Simulation summary

- tetragonal KNaNdNbO₅ (P4/nmm, no. 129), (0 0 1) facet, half a layer of K termination above O, from the bulk band edges: HSE06 hybrid DFT (remark: 4f levels left out) ionization potential 5.1 eV
- monoclinic barium calcium aluminum phosphide (Ba₂CaAl₂P₄) (C2/m, no. 12), substitutional vanadium on the Al site: r2SCAN+rVV10 with HSE06 band edges E(2+/1+) - E_VBM 0.00 eV, E_CBM - E(2+/1+) 1.01 eV, E(1+/0) - E_VBM 0.36 eV, E_CBM - E(1+/0) 0.65 eV
- rhombohedral lithium tantalum niobium oxide (Li₄TaNb₃O₁₂) (R3, no. 146), substitutional Cr on the Li site, 3a position with (x, y, z) = (0, 0, 0.5): r2SCAN with HSE06 band edges (remark: further charges may be stable) unpaired-spin count for q = +5 0.00, unpaired-spin count for q = +4 1, unpaired-spin count for q = +3 2, unpaired-spin count for q = +2 3, unpaired-spin count for q = +1 2
- Ag2BeSnSe4 (I-4), neutral Sn vacancy, Sn-rich: r2SCAN+rVV10 net moment change 0.0 μB
- hexagonal intermetallic CaPt₅ (P6/mmm, no. 191), (101̄1) facet, half a layer of Pt termination above Pt and Pt: r2SCAN meta-GGA work function 5.1 eV
- triclinic Zr₃(AsO₄)₄(O₂)₂ (P1̄, no. 2), (1 1̄ 1) facet, O termination above 2 O (out of 3 O), O (out of 3 O) and As: r2SCAN meta-GGA occupied surface-state energy relative to the VBM 0.77 eV, directionally averaged tensile surface stress 0.7 N/m
- alpha-manganese telluride (P6₃/mmc, no. 194), neutral Te monovacancy, Te-rich chemical potentials: r2SCAN+rVV10 E_form 3.3 eV
- tetragonal silver copper indium selenide (AgCuIn₂Se₄) (I4̄, no. 82), (1 1 0) facet, CuInSe₂ termination above Se, from the bulk band edges: HSE06 hybrid DFT ionization potential 5.8 eV
- orthorhombic rubidium silver niobium sulfide (Rb₂AgNbS₄) (Fddd, no. 70), H in an interstitial position: r2SCAN+rVV10 with HSE06 band edges spectral width of the emission at room temperature (h⁺ capture, initial q = 0) 0.39 eV
- monoclinic praseodymium ruthenium iodide (Pr₃RuI₃) (P2₁/m, no. 11), (0 0 1) facet, 2 I termination above Pr: r2SCAN+rVV10 specific surface energy 0.2 J/m²
- chalcopyrite CdSnP2 (I-42d), Sn on Cd's site, in the growth that favours it most: r2SCAN+rVV10 with HSE06 band edges (remark: further charges may be stable) defect formation energy with E_F halfway between the VBM and CBM 0.48 eV
- Ti7TaC8 (Fm-3m), neutral Ti vacancy, site 24d at 0 0.25 0.25, Ti-rich: r2SCAN meta-GGA E_form 6.8 eV
- monoclinic barium strontium arsenide (Ba₂Sr₃As₄) (P2₁/c, no. 14), substitutional O on the As site, site 4e, (x, y, z) = (0.4, 0.53, 0.68), μ limit with the lowest defect E_form: r2SCAN+rVV10 with HSE06 band edges defect formation energy with E_F halfway between the VBM and CBM 1.82 eV
- scheelite-type YVO4 (I41/a), interstitial Y: HSE06 hybrid DFT E(3+/2+) - E_VBM 1.15 eV, E_CBM - E(3+/2+) 3.25 eV
- triclinic potassium lithium lead oxide (KLi₃PbO₄) (P1̄, no. 2), (0 1 0) facet, K termination above O, from the bulk band edges: HSE06 hybrid DFT ionization potential 5.1 eV
- Heusler Cu₂TiAl, (1 1 1) facet, half a layer of Cu termination above Ti: r2SCAN meta-GGA work function 4.1 eV
- tetragonal copper cadmium fluoride (CuCdF₄) (I4/mcm, no. 140), (1 1 2) facet, F termination above 2 F, from the bulk band edges: HSE06 hybrid DFT ionization potential 9.3 eV
- L12 ZrIr₃ (Pm3̄m, no. 221), (1 0 0) facet, half a layer of Ir termination above ZrIr: r2SCAN meta-GGA work function 4.5 eV
- β-molybdenum disilicide, (101̄0) facet, half a layer of Mo termination above 2 Si: r2SCAN meta-GGA directionally averaged tensile surface stress 2.2 N/m
- monoclinic Cu₂Ga₂SeS₃ (C2, no. 5), (1 1 1̄) facet, CuGaSeS termination above GaS₂, from the bulk band edges: r2SCAN meta-GGA electron affinity (EA) 4.2 eV
- HfO2, Hf migration by the vacancy mechanism, monoclinic, charge -4: r2SCAN meta-GGA (remark: not checked against measurements) 2NN hop barrier (d = 3.42 Å) 3.06 eV
- zinc-blende indium phosphide, substitutional Ca on the In site, in the growth limit that most favours this defect: r2SCAN+rVV10 with HSE06 band edges defect formation energy with E_F halfway between the VBM and CBM 1.74 eV
- orthorhombic intermetallic La₃Ir (Pnma, no. 62), neutral Ir monovacancy, Ir-rich chemical potentials: r2SCAN meta-GGA unrelaxed E_form 2.56 eV, net moment change -0.5 μB
- monoclinic lead sulfide (PbS₃) (P2₁/m, no. 11), (1 0 0) facet, Pb termination above S: r2SCAN+rVV10 perpendicular relaxation of the outermost lead atoms away from the slab's central plane -0.10 Å